DFT results

When C4H4N6S2 (space group C2/c) (at 4 GPa) is calculated with r²SCAN+D3(BJ) (remark: without LO-TO splitting), the highest Γ-point phonon frequency is 3267 cm-1.

When Nb3CrAl2Ge2 (space group P3m1) is calculated with DFT (PBEsol) (remark: not the ground state; without LO-TO splitting), the highest Γ-point phonon frequency is 364 cm-1.

We ran r²SCAN+D4 on AsTe2 (space group R-3m) (lattice parameters set to AsSe2 values) and found that its electronic density of states near the Fermi level (within about 0.2 eV) is 0.523 states/eV per atom.

When Pt2CoIrSc4 (space group R-3m) is calculated with MACE-MPA-0 (machine-learned potential), the lowest zone-center optical phonon frequency (negative if imaginary) is 67.23 cm-1.

When CdSbSe2Cl (space group C2/m) is calculated with hybrid DFT (HSE06), the calculated VBM–CBM gap is 1.86 eV.

We ran DFT (PBEsol) on CdTiN2 (space group I-42d) (on the lattice of ZnTiN2) and found that its harmonic mean of the directional hole effective masses is 0.715 mₑ.

We ran DFT (PBEsol) on SnGd3N (space group Pm-3m) and found that its volume is 22.0 A^3/atom.

We ran DFT (r2SCAN) on MnPdP (space group P-62m) (spins 120° order) (remark: doubtful) and found that its energy difference ΔE with respect to the FM-initialised solution is 37.01 meV per Mn atom.